monoclinic TlK<sub>3</sub>Sr<sub>2</sub>O<sub>4</sub> (space group Cm, no. 8) by rVV10 → Hill-averaged shear modulus G<sub>H</sub> 13.47 GPa, Hill-averaged Young's modulus 34.61 GPa, highest Γ-point phonon frequency of the simulation cell 395.5 1/cm, SrTl<sub>2</sub>O<sub>2</sub>–SrK<sub>2</sub>O<sub>2</sub> mixing energy (R-3m endmembers as reference) -76.14 meV per atom, Voigt-Reuss-Hill Poisson ratio ν<sub>VRH</sub> 0.285, polycrystalline P-wave velocity 3.226 km s⁻¹
cubic PbNiScLi (space group F-43m, no. 216) by MACE-MPA-0+D3(BJ) (machine-learned potential) → Hill-averaged shear modulus G<sub>H</sub> 68.62 GPa, Hill-averaged Young's modulus 169.5 GPa, elastic stiffness coefficient c<sub>11</sub> 168.8 GPa, elastic stiffness coefficient c<sub>12</sub> 75.43 GPa, elastic stiffness coefficient c<sub>44</sub> 88.82 GPa, Voigt-Reuss-Hill Poisson ratio ν<sub>VRH</sub> 0.235
cubic PdZrSi (space group F-43m, no. 216) by PET-OMAD-S (machine-learned potential) → Hill-averaged shear modulus G<sub>H</sub> 53.28 GPa, Hill-averaged Young's modulus 141.7 GPa, elastic stiffness coefficient c<sub>11</sub> 193.9 GPa, elastic stiffness coefficient c<sub>12</sub> 111.2 GPa, elastic stiffness coefficient c<sub>44</sub> 63.09 GPa, Voigt-Reuss-Hill Poisson ratio ν<sub>VRH</sub> 0.330
Hf2PdIn (space group P4/mmm) by PET-OMat-S (machine-learned potential) → Hill-averaged shear modulus G<sub>H</sub> 38.29 GPa, Hill-averaged Young's modulus 102.9 GPa, elastic stiffness coefficient c<sub>11</sub> 134.7 GPa, elastic stiffness coefficient c<sub>12</sub> 98.79 GPa, elastic stiffness coefficient c<sub>13</sub> 89.33 GPa, elastic stiffness coefficient c<sub>33</sub> 161.1 GPa
orthorhombic Au<sub>3</sub>PtRu<sub>2</sub>V<sub>2</sub> (space group Fmmm, no. 69) by SevenNet-l3i5 (machine-learned potential) → Hill-averaged shear modulus G<sub>H</sub> 43.92 GPa, Hill-averaged Young's modulus 122.7 GPa, highest Γ-point phonon frequency of the simulation cell 209.4 1/cm, Voigt-Reuss-Hill Poisson ratio ν<sub>VRH</sub> 0.397, polycrystalline P-wave velocity 4.183 km s⁻¹, polycrystalline transverse sound velocity 1.729 km s⁻¹
Ru2IrAg (space group Pmmm) by MACE-MPA-0 (machine-learned potential) → Hill-averaged shear modulus G<sub>H</sub> 100.9 GPa, Hill-averaged Young's modulus 259.7 GPa, Voigt-Reuss-Hill Poisson ratio ν<sub>VRH</sub> 0.287, polycrystalline P-wave velocity 4.894 km s⁻¹, polycrystalline transverse sound velocity 2.676 km s⁻¹, Debye temperature derived from elastic moduli 361.9 K
tetragonal Al<sub>5</sub>HfTaTi (space group P4/mmm, no. 123) by PET-OMat-S (machine-learned potential) → Hill-averaged shear modulus G<sub>H</sub> 63.29 GPa, Hill-averaged Young's modulus 160.2 GPa, elastic stiffness coefficient c<sub>11</sub> 169.6 GPa, elastic stiffness coefficient c<sub>12</sub> 97.28 GPa, elastic stiffness coefficient c<sub>13</sub> 81.06 GPa, elastic stiffness coefficient c<sub>33</sub> 169.5 GPa
cubic SnTiBa<sub>2</sub>Se<sub>6</sub> (space group Fm-3m, no. 225) by DFT (LDA) → Hill-averaged shear modulus G<sub>H</sub> 23.57 GPa, Hill-averaged Young's modulus 62.41 GPa, elastic stiffness coefficient c<sub>11</sub> 101.3 GPa, elastic stiffness coefficient c<sub>12</sub> 38.06 GPa, elastic stiffness coefficient c<sub>44</sub> 19.33 GPa, Voigt-Reuss-Hill Poisson ratio ν<sub>VRH</sub> 0.324
tetragonal Ga<sub>2</sub>IrRhBa (space group I-4m2, no. 119) by PET-OMat-S (machine-learned potential) → Hill-averaged shear modulus G<sub>H</sub> 36.77 GPa, Hill-averaged Young's modulus 89.69 GPa, elastic stiffness coefficient c<sub>11</sub> 129.3 GPa, elastic stiffness coefficient c<sub>12</sub> 46.61 GPa, elastic stiffness coefficient c<sub>13</sub> 27.80 GPa, elastic stiffness coefficient c<sub>33</sub> 59.58 GPa
cubic NbTlBa<sub>2</sub>O<sub>6</sub> (space group Fm-3m, no. 225) by DFT-PBEsol → Hill-averaged shear modulus G<sub>H</sub> 62.60 GPa, Hill-averaged Young's modulus 163.7 GPa, elastic stiffness coefficient c<sub>11</sub> 234.5 GPa, elastic stiffness coefficient c<sub>12</sub> 94.92 GPa, elastic stiffness coefficient c<sub>44</sub> 58.23 GPa
cubic Cu<sub>4</sub>AlTa (space group F-43m, no. 216) by PET-OMat-S (machine-learned potential) → Hill-averaged shear modulus G<sub>H</sub> 39.13 GPa, Hill-averaged Young's modulus 108.5 GPa, elastic stiffness coefficient c<sub>11</sub> 183.4 GPa, elastic stiffness coefficient c<sub>12</sub> 146.0 GPa, elastic stiffness coefficient c<sub>44</sub> 63.89 GPa, Voigt-Reuss-Hill Poisson ratio ν<sub>VRH</sub> 0.386
Ag2SnSeSTe (space group Cc) by DFT-PBEsol → Hill-averaged shear modulus G<sub>H</sub> 12.95 GPa, Hill-averaged Young's modulus 35.79 GPa, highest Γ-point phonon frequency of the simulation cell 329.3 1/cm, Ag<sub>2</sub>SnSe<sub>2</sub>Te–Ag<sub>2</sub>SnS<sub>2</sub>Te mixing energy (Cmc21 endmembers as reference) -1.078 meV per atom, Voigt-Reuss-Hill Poisson ratio ν<sub>VRH</sub> 0.382, polycrystalline P-wave velocity 3.420 km s⁻¹
rhombohedral Cu<sub>2</sub>Ti<sub>2</sub>C (space group R-3m, no. 166) by MACE-MPA-0 (machine-learned potential) → Hill-averaged shear modulus G<sub>H</sub> 46.15 GPa, Hill-averaged Young's modulus 124.0 GPa, elastic stiffness coefficient c<sub>11</sub> 194.7 GPa, elastic stiffness coefficient c<sub>12</sub> 80.65 GPa, elastic stiffness coefficient c<sub>13</sub> 108.5 GPa, elastic stiffness coefficient c<sub>33</sub> 208.7 GPa
SnPbSi6 (space group P-42m) by GFN1-xTB (tight binding) → Hill-averaged shear modulus G<sub>H</sub> 28.62 GPa, Hill-averaged Young's modulus 75.87 GPa, elastic stiffness coefficient c<sub>11</sub> 99.41 GPa, elastic stiffness coefficient c<sub>12</sub> 57.83 GPa, elastic stiffness coefficient c<sub>13</sub> 58.07 GPa, elastic stiffness coefficient c<sub>33</sub> 106.2 GPa
orthorhombic NiAgHf<sub>2</sub> (space group Amm2, no. 38) by SevenNet-0 (machine-learned potential) → Hill-averaged shear modulus G<sub>H</sub> 25.87 GPa, Hill-averaged Young's modulus 72.69 GPa, Voigt-Reuss-Hill Poisson ratio ν<sub>VRH</sub> 0.405, polycrystalline P-wave velocity 3.676 km s⁻¹, polycrystalline transverse sound velocity 1.470 km s⁻¹, Debye temperature derived from elastic moduli 188.7 K
AuSnAs (space group P3m1) by SevenNet-l3i5 (machine-learned potential) → Hill-averaged shear modulus G<sub>H</sub> 17.57 GPa, Hill-averaged Young's modulus 48.45 GPa, elastic stiffness coefficient c<sub>11</sub> 93.88 GPa, elastic stiffness coefficient c<sub>12</sub> 51.15 GPa, elastic stiffness coefficient c<sub>13</sub> 58.54 GPa, elastic stiffness coefficient c<sub>33</sub> 77.63 GPa
rhombohedral InCdAsS (space group R3m, no. 160) by DFT-PBEsol → Hill-averaged shear modulus G<sub>H</sub> 22.22 GPa, Hill-averaged Young's modulus 59.04 GPa, elastic stiffness coefficient c<sub>11</sub> 93.65 GPa, elastic stiffness coefficient c<sub>12</sub> 42.57 GPa, elastic stiffness coefficient c<sub>13</sub> 36.15 GPa, elastic stiffness coefficient c<sub>33</sub> 98.86 GPa
orthorhombic CuPtYLa (space group Amm2, no. 38) by PET-MAD-S 1.6 (machine-learned potential) → Hill-averaged shear modulus G<sub>H</sub> 19.09 GPa, Hill-averaged Young's modulus 52.14 GPa, Voigt-Reuss-Hill Poisson ratio ν<sub>VRH</sub> 0.365, polycrystalline P-wave velocity 3.235 km s⁻¹, polycrystalline transverse sound velocity 1.490 km s⁻¹, Debye temperature derived from elastic moduli 174.5 K
orthorhombic Sn<sub>4</sub>CdZn<sub>3</sub>Ba<sub>4</sub> (space group Imm2, no. 44) by MACE-MPA-0 (machine-learned potential) → Hill-averaged shear modulus G<sub>H</sub> 20.07 GPa, Hill-averaged Young's modulus 49.76 GPa, highest Γ-point phonon frequency of the simulation cell 166.2 1/cm, Voigt-Reuss-Hill Poisson ratio ν<sub>VRH</sub> 0.240, polycrystalline P-wave velocity 3.237 km s⁻¹, polycrystalline transverse sound velocity 1.894 km s⁻¹
orthorhombic InMg<sub>2</sub>PN<sub>4</sub> (space group Pmn2<sub>1</sub>, no. 31) by DFT-PBEsol → Hill-averaged shear modulus G<sub>H</sub> 77.28 GPa, Hill-averaged Young's modulus 198.1 GPa, Voigt-Reuss-Hill Poisson ratio ν<sub>VRH</sub> 0.281, polycrystalline P-wave velocity 7.632 km s⁻¹, polycrystalline transverse sound velocity 4.210 km s⁻¹
rhombohedral LiInS<sub>2</sub> (lithium thioindate) (space group R3m, no. 160) by PET-OMat-S (machine-learned potential) → Hill-averaged shear modulus G<sub>H</sub> 15.17 GPa, Hill-averaged Young's modulus 39.31 GPa, elastic stiffness coefficient c<sub>11</sub> 69.08 GPa, elastic stiffness coefficient c<sub>12</sub> 29.64 GPa, elastic stiffness coefficient c<sub>13</sub> 14.34 GPa, elastic stiffness coefficient c<sub>33</sub> 45.31 GPa
orthorhombic Al<sub>3</sub>InAsSb<sub>3</sub> (space group Amm2, no. 38) by PET-MAD-S 1.6 (machine-learned potential) → Hill-averaged shear modulus G<sub>H</sub> 25.89 GPa, Hill-averaged Young's modulus 66.59 GPa, Voigt-Reuss-Hill Poisson ratio ν<sub>VRH</sub> 0.286, H<sub>V</sub> (empirical estimate) 3.910 GPa, polycrystalline P-wave velocity 4.367 km s⁻¹, polycrystalline transverse sound velocity 2.391 km s⁻¹
trigonal ThAg<sub>2</sub>Br<sub>6</sub> (space group P-31m, no. 162) by BEEF-vdW → Hill-averaged shear modulus G<sub>H</sub> 4.16 GPa, Hill-averaged Young's modulus 11.14 GPa, elastic stiffness coefficient c<sub>11</sub> 22.33 GPa, elastic stiffness coefficient c<sub>12</sub> 11.61 GPa, elastic stiffness coefficient c<sub>13</sub> 5.83 GPa
tetragonal Al<sub>2</sub>RuW (space group I4/mmm, no. 139) by MACE-MPA-0 (machine-learned potential) → Hill-averaged shear modulus G<sub>H</sub> 41.05 GPa, Hill-averaged Young's modulus 115.4 GPa, elastic stiffness coefficient c<sub>11</sub> 265.0 GPa, elastic stiffness coefficient c<sub>12</sub> 244.2 GPa, elastic stiffness coefficient c<sub>13</sub> 184.5 GPa, elastic stiffness coefficient c<sub>33</sub> 192.9 GPa
CsTaOBr3Cl (space group #1) by DFT-PBEsol → Hill-averaged shear modulus G<sub>H</sub> 9.00 GPa, Hill-averaged Young's modulus 21.79 GPa, highest Γ-point phonon frequency of the simulation cell 552.6 1/cm, CsTaOCl<sub>4</sub>–CsTaOBr<sub>4</sub> mixing energy (C2 endmembers as reference) -1.629 meV per atom, Voigt-Reuss-Hill Poisson ratio ν<sub>VRH</sub> 0.211, polycrystalline P-wave velocity 2.215 km s⁻¹
rhombohedral In<sub>2</sub>Zn<sub>3</sub>Se<sub>6</sub> (space group R3, no. 146) by PET-OMat-S+D3(BJ) (machine-learned potential) → Hill-averaged shear modulus G<sub>H</sub> 21.51 GPa, Hill-averaged Young's modulus 55.18 GPa, elastic stiffness coefficient c<sub>11</sub> 75.89 GPa, elastic stiffness coefficient c<sub>12</sub> 33.54 GPa, elastic stiffness coefficient c<sub>13</sub> 19.13 GPa, elastic stiffness coefficient c<sub>33</sub> 86.18 GPa
tetragonal Ca<sub>2</sub>OTe (space group P4/nmm, no. 129) by DFT-PBEsol → Hill-averaged shear modulus G<sub>H</sub> 20.59 GPa, Hill-averaged Young's modulus 55.12 GPa, elastic stiffness coefficient c<sub>11</sub> 86.82 GPa, elastic stiffness coefficient c<sub>12</sub> 81.37 GPa, elastic stiffness coefficient c<sub>13</sub> 19.29 GPa
MgLi2TiSe4 (space group I-4) by PET-MAD-S 1.6 (machine-learned potential) → Hill-averaged shear modulus G<sub>H</sub> 10.87 GPa, Hill-averaged Young's modulus 29.34 GPa, elastic stiffness coefficient c<sub>11</sub> 43.05 GPa, elastic stiffness coefficient c<sub>12</sub> 24.94 GPa, elastic stiffness coefficient c<sub>13</sub> 28.89 GPa, elastic stiffness coefficient c<sub>33</sub> 41.64 GPa
Ga4BAs5 (space group I-4m2) by GFN1-xTB (tight binding) → Hill-averaged shear modulus G<sub>H</sub> 34.32 GPa, Hill-averaged Young's modulus 88.51 GPa, elastic stiffness coefficient c<sub>11</sub> 121.2 GPa, elastic stiffness coefficient c<sub>12</sub> 35.66 GPa, elastic stiffness coefficient c<sub>13</sub> 51.11 GPa, elastic stiffness coefficient c<sub>33</sub> 112.7 GPa
hexagonal SnZr<sub>2</sub>N (space group P6<sub>3</sub>/mmc, no. 194) by MACE-MPA-0 (machine-learned potential) → Hill-averaged shear modulus G<sub>H</sub> 77.65 GPa, Hill-averaged Young's modulus 201.4 GPa, elastic stiffness coefficient c<sub>11</sub> 265.7 GPa, elastic stiffness coefficient c<sub>12</sub> 115.6 GPa, elastic stiffness coefficient c<sub>13</sub> 120.7 GPa, elastic stiffness coefficient c<sub>33</sub> 242.4 GPa
Ba2LuPO6 (space group Fm-3m) by DFT-PBEsol → Hill-averaged shear modulus G<sub>H</sub> 102.8 GPa, Hill-averaged Young's modulus 256.8 GPa, elastic stiffness coefficient c<sub>11</sub> 296.7 GPa, elastic stiffness coefficient c<sub>12</sub> 107.0 GPa, elastic stiffness coefficient c<sub>44</sub> 108.6 GPa
orthorhombic AlGa<sub>2</sub>NSb<sub>2</sub> (space group Imm2, no. 44) by PET-OMat-S (machine-learned potential) → Hill-averaged shear modulus G<sub>H</sub> 32.33 GPa, Hill-averaged Young's modulus 83.59 GPa, Voigt-Reuss-Hill Poisson ratio ν<sub>VRH</sub> 0.293, polycrystalline P-wave velocity 4.528 km s⁻¹, polycrystalline transverse sound velocity 2.451 km s⁻¹, Debye temperature derived from elastic moduli 291.5 K